{"formula": "intermetallic V2Co2Zn", "sg": "#127", "xc": "DFT-LDA", "electronic DOS in a window of about ±0.2 eV centered on the Fermi energy [states/eV per atom]": 0.775}
{"formula": "indium bismuth selenide (InBi2Se4)", "sg": "#166", "case": "nanosheet, 2-layer", "xc": "LDA+SOC", "electronic DOS in a window of about ±0.2 eV centered on the Fermi energy [states/eV per atom]": 0.520}
{"formula": "titanium palladium silicide (Ti2PdSi2)", "sg": "#127", "xc": "DFT (PBEsol)", "electronic DOS in a window of about ±0.2 eV centered on the Fermi energy [states/eV per atom]": 0.527, "polycrystalline shear modulus in the Voigt-Reuss-Hill approximation [GPa]": 103.5, "aggregate Young's modulus Y (VRH) [GPa]": 258.0, "elastic tensor component C11 [GPa]": 307.2, "elastic tensor component C12 [GPa]": 111.3, "elastic tensor component C13 [GPa]": 118.3}
{"formula": "uranium cobalt phosphide (UCoP2)", "sg": "#129", "case": "(100) face, film thickness 7.3 Å", "xc": "optB86b-vdW", "electronic DOS in a window of about ±0.2 eV centered on the Fermi energy [states/eV per atom]": 1.583, "spin polarization ratio near the Fermi energy [%]": 44.68, "largest atomic spin magnetic moment [Bohr magnetons]": 1.246}
{"formula": "nickel bismuth telluride (NiBiTe)", "sg": "#31", "case": "(100) face, film thickness 11.9 Å", "xc": "MS-B86bl", "electronic DOS in a window of about ±0.2 eV centered on the Fermi energy [states/eV per atom]": 0.610}
{"formula": "intermetallic Y3Pd2Al", "sg": "#123", "xc": "DFT (PBEsol)", "electronic DOS in a window of about ±0.2 eV centered on the Fermi energy [states/eV per atom]": 0.645}
{"formula": "ZrAsS", "sg": "#71", "case": "(100) face, film thickness 7.2 Å", "xc": "DFT-LDA", "electronic DOS in a window of about ±0.2 eV centered on the Fermi energy [states/eV per atom]": 0.268}
{"formula": "Ru4Rh5", "sg": "I4/mmm", "xc": "DFT-LDA", "electronic DOS in a window of about ±0.2 eV centered on the Fermi energy [states/eV per atom]": 0.952}
{"formula": "Ba2AgSi", "sg": "R3m", "xc": "DFT (PBEsol)", "electronic DOS in a window of about ±0.2 eV centered on the Fermi energy [states/eV per atom]": 0.680, "average band velocity magnitude at EF [10⁵ m/s]": 2.643, "polycrystalline shear modulus in the Voigt-Reuss-Hill approximation [GPa]": 7.63, "aggregate Young's modulus Y (VRH) [GPa]": 19.64, "elastic tensor component C11 [GPa]": 49.70, "elastic tensor component C12 [GPa]": 9.21}
{"formula": "intermetallic CuZn3Ga", "sg": "#63", "case": "(010) face, film thickness 5.7 Å", "xc": "HSE06 hybrid DFT", "remark": "doubtful", "electronic DOS in a window of about ±0.2 eV centered on the Fermi energy [states/eV per atom]": 0.214}
{"formula": "gallium-III", "case": "(001) face, film thickness 11.2 Å", "xc": "HSE12s", "remark": "doubtful", "electronic DOS in a window of about ±0.2 eV centered on the Fermi energy [states/eV per atom]": 0.345}
{"formula": "intermetallic Pd2Ni3", "sg": "#166", "case": "(10-11) face, film thickness 9.0 Å", "xc": "r2SCAN meta-GGA", "electronic DOS in a window of about ±0.2 eV centered on the Fermi energy [states/eV per atom]": 0.955, "spin polarization ratio near the Fermi energy [%]": -61.10, "largest atomic spin magnetic moment [Bohr magnetons]": 0.953}
{"formula": "intermetallic MnFe3PtPd", "case": "thin (110)-oriented layer, about 8 Å thick, orientation given in the ordered crystal's axes, with titanium in place of the outermost manganese", "xc": "r2SCAN meta-GGA", "remark": "doubtful", "electronic DOS in a window of about ±0.2 eV centered on the Fermi energy [states/eV per atom]": 0.712, "spin polarization ratio near the Fermi energy [%]": -52.84, "largest atomic spin magnetic moment [Bohr magnetons]": 3.600}
{"formula": "intermetallic BaMgAu", "sg": "#129", "xc": "WC", "electronic DOS in a window of about ±0.2 eV centered on the Fermi energy [states/eV per atom]": 0.713}
{"formula": "intermetallic TaW3", "case": "thin (010)-oriented layer, thickness ≈ 9 Å, indexed as {110} in the underlying cubic cell", "xc": "HSE06 hybrid DFT", "electronic DOS in a window of about ±0.2 eV centered on the Fermi energy [states/eV per atom]": 0.544}
{"formula": "intermetallic TiAl2", "sg": "#59", "xc": "DFT (PBEsol)", "electronic DOS in a window of about ±0.2 eV centered on the Fermi energy [states/eV per atom]": 0.718}
{"formula": "BaZn2AlSn", "sg": "I4mm", "case": "(100) surface, 4.6 Å film", "xc": "rMS-RPBEl", "electronic DOS in a window of about ±0.2 eV centered on the Fermi energy [states/eV per atom]": 0.501}
{"formula": "intermetallic SrCaAuAl", "sg": "#38", "case": "(010) face, film thickness 8.7 Å", "xc": "r2SCAN+SOC", "electronic DOS in a window of about ±0.2 eV centered on the Fermi energy [states/eV per atom]": 0.748}
{"formula": "V4InC2As", "sg": "#187", "case": "(11-20) face, film thickness 7.6 Å", "xc": "BEEF-vdW", "electronic DOS in a window of about ±0.2 eV centered on the Fermi energy [states/eV per atom]": 0.889}
{"formula": "intermetallic NbAu4", "sg": "#166", "case": "(10-11) face, film thickness 10.0 Å", "xc": "DFT-LDA", "electronic DOS in a window of about ±0.2 eV centered on the Fermi energy [states/eV per atom]": 0.406}
{"formula": "intermetallic MgYAl", "sg": "#194", "case": "(10-10) face, film thickness 17.4 Å", "xc": "r2SCAN+SOC", "electronic DOS in a window of about ±0.2 eV centered on the Fermi energy [states/eV per atom]": 0.610}
{"formula": "intermetallic Hf3MnIr2", "sg": "#123", "case": "(110) face, film thickness 9.2 Å", "xc": "HSE03", "electronic DOS in a window of about ±0.2 eV centered on the Fermi energy [states/eV per atom]": 0.315, "spin polarization ratio near the Fermi energy [%]": -6.04, "largest atomic spin magnetic moment [Bohr magnetons]": 4.205}
{"formula": "intermetallic Pt2Cu", "sg": "#63", "case": "(001) face, film thickness 7.7 Å", "xc": "r2SCAN meta-GGA", "electronic DOS in a window of about ±0.2 eV centered on the Fermi energy [states/eV per atom]": 0.898}
{"formula": "VNiGa", "sg": "P63/mmc", "case": "(11-20) surface, 6.2 Å film", "xc": "HSEsol+SOC", "electronic DOS in a window of about ±0.2 eV centered on the Fermi energy [states/eV per atom]": 0.402}